| Compound | Case | Theory | Remark | Energy separation from the monolayer WS2 VBM up to the (-1/-2) transition level [eV] |
|---|---|---|---|---|
| an S vacancy with added 2 H near the interface of amorphous HfO2 on monolayer WS2 | 1.5 Å into the monolayer WS2 from interface 1 | HISS | one site in one model; one charge is only metastable; the same calculation in HSE06 missed its lab check | 2.42 |